Simulation summary

Calculations on substitutional Ag on the Zr site in amorphous ZrB2 (arithmetic mean over sites) with RPBE on r2SCAN geometries (remark: not checked against measurements; a learned potential made the glass; some hops end in hardly any well; sites were chosen for an easy hop of the host's atom) yield a migration energy for exchange with a neighbouring Zr vacancy of 0.36 eV.